According to HSE06-D3(BJ)//r2SCAN+rVV10, the reaction O-Zr(NEt2)3* + H2O → O-Zr(NEt2)2(OH)* + HNEt2 (co-reactant's ligand exchange; following O-H* + Zr(NEt2)4 → O-Zr(NEt2)3* + HNEt2; the grafted Zr is bonded to two O of the surface) on hydroxylated monoclinic-phase ZrO2(-111) at 4.5 bridging OH per nm² (in-plane supercell area of 1.33 nm²) (remark: r2SCAN+rVV10 missed its lab check on barriers; other bonds change too; the barrier may be largely the molecule's release from another site) has a ΔE‡_rev (adsorbed products → TS) of 0.94 eV. According to LC-ωPBE, an As DB (backed by 2 Ga + 1 In) near the Al2O3/In0.5Ga0.5As(110) interface (1.0 Å into the In0.5Ga0.5As from interface 1, the upper (110) face of In0.5Ga0.5As against Al2O3, total charge 0, reaction: As• + NH3 → As-NH2 + H) (remark: one path at one site in one model; the released atom ends up bonded, not free; an end point may not be fully relaxed; more than one step, with one saddle converged; not checked against measurements) has a reverse activation energy of 1.16 eV. At the HSE level, a near-interface Si dangling bond with two Si and one Ge back-bonds at SiO2 on Si-strained Si0.75Ge0.25(110) (0.8 Å into the Si0.75Ge0.25 from interface 2, total charge +1, reaction: Si-H → bare Si + H in a nearby bond) (remark: one path at one site in one model; an end point may not be fully relaxed; the climb out of an intermediate well exceeds this barrier; more than one step, with one saddle converged; the products have a lower arrangement; this method missed its lab check) shows a reverse activation energy of 0.60 eV. According to HSE06-D3(BJ)//r2SCAN+rVV10, the etch step F(g) → F (on its neighbour Si), with the surface's Si-Si parted (the first reaction of F• near the Ge-Si back bond of (*Ge)(*Si)(*SiF)GeF) on Si0.5Ge0.5(100) (2×1) reconstruction with one F on each atom of the dimers (near the site: one Si atom starts bonded to Si at 2.34, Si at 2.37, Si at 2.37, Ge at 2.40 Å, 1.22 nm² cell) (remark: this method missed its lab check on barriers; a barrierless path may exist; a lower path may exist; another bond may react more easily; its electronic state is in doubt; one random arrangement of the alloy; semilocal DFT tends to lower or remove radicals' barriers; the etchant has already bound at the start; the saddle covers only part of the step; the saddle may be that of another motion) has a reverse activation energy of 0.94 eV. According to rev-vdW-DF2//r2SCAN+rVV10, the reaction O-H* + O-SiH(NMe2)2* → (O)2SiH(NMe2)* + HNMe2 (later ligand exchange; following O-H* + SiH(NMe2)3 → O-SiH(NMe2)2* + HNMe2; the grafted Si is bonded to one O of the surface) on hydroxylated monoclinic-phase HfO2(001) at 7.6 bridging OH per nm² (in-plane supercell area of 1.06 nm²) (remark: r2SCAN+rVV10 missed its lab check on barriers; a higher saddle may lie on the way; a lower path may exist; the by-product is still bonded) has a ΔE‡_rev (adsorbed products → TS) of 0.57 eV. At the r2SCAN+rVV10 level, the etch step *Al + *OH + HCl(g) → *Al-Cl + H2O(g) (HCl turning OH into H2O) on AlN(0001) with a mixed 3:1 OH:H2O termination covering all outermost Al atoms (simulation cell of 1.00 nm²) (remark: not checked against measurements; a higher saddle may lie on the way; other bonds change too; the polar slab has an unscreened field; the saddle covers only a later part of the step; the saddle covers only part of the step; the saddle may be that of another motion; the surface is metastable, as it has a lower form) shows a ΔE‡_rev (adsorbed products → TS) of 0.19 eV. According to HSE06-D3(BJ)//r2SCAN+rVV10, the reaction SiH2Cl2(g) → SiH2Cl* + Cl* (dissociative adsorption; SiH2Cl goes to the Ge atom and Cl to the B atom) at the two atoms of one dimer (bare Ge and bare B) on Ge(001)-(2×1) with all other surface sites capped by H (A = 2.56 nm² per surface cell) (remark: r2SCAN+rVV10 missed its lab check on barriers; its electronic state is in doubt) has a reverse activation energy of 1.21 eV. At the r2SCAN+rVV10 level, the etch step (*NH)2(*O)SiF + HF(g) + HF(g) → (*NH)2SiF2 + *OH + HF(g) (HF breaking the Si-O back bond, with a second HF as the proton's relay; NH in place of two of the site's O neighbours) on (101) surface of α-cristobalite SiO2 with a single-silanol density of 4.9 nm⁻² (simulation cell of 1.63 nm²) (remark: this method missed its lab check on barriers; a higher saddle may lie on the way; the saddle covers only a later part of the step; the saddle covers only part of the step) shows a ΔE‡_rev (adsorbed products → TS) of 1.18 eV. According to HISS, a •C≡Si_3 centre near the polar-face 4H-SiC/SiO2 interface (0.8 Å into the 4H-SiC from interface 2, the C face, (000-1), of 4H-SiC against SiO2, total charge 0, reaction: C• + H2S → C-SH + H) (remark: one path at one site in one model; the bonds that change differ from those named; the end is hardly a minimum; not checked against measurements) has a reverse activation energy of 0.06 eV and a reaction energy of 2.28 eV. At the HISS level, a gallium dangling bond back-bonded to three nitrogen atoms near the interface of SiO2 on polar Al0.25Ga0.75N faces (0.6 Å into the Al0.25Ga0.75N from interface 1, the metal face, (0001), of Al0.25Ga0.75N against SiO2, total charge 0, reaction: Ga-H → bare Ga + H on a nearby anion) (remark: one path at one site in one model; the products have a lower arrangement; not checked against measurements) shows a reverse activation energy of 0.10 eV and a reaction energy of 1.96 eV. At the rev-vdW-DF2//r2SCAN+rVV10 level, the reaction BH3(g) → BH2* + H* (dissociative adsorption) at the two atoms of one dimer (bare Si and bare Si) on Si(001)-(2×1) with all other surface sites capped by Cl (A = 2.36 nm² per surface cell) (remark: r2SCAN+rVV10 missed its lab check on barriers; a higher saddle may lie on the way; the saddle covers only a later part of the step; the saddle covers only part of the step) shows a reverse activation energy of 0.07 eV. At the HSE06-D3(BJ)//r2SCAN+rVV10 level, the etch step *GaCl + HCl(g) → *GaCl-Cl + H (on 1 Sb) (HCl splitting its H-Cl bond; once the site has reacted with 1 HCl) on pristine GaSb(110) (simulation cell of 1.58 nm²) (remark: not checked against measurements; a higher saddle may lie on the way; other bonds change too; the product isn't quite the equation's; the saddle covers only a later part of the step; the saddle covers only part of the step) shows a reverse activation energy of 0.63 eV.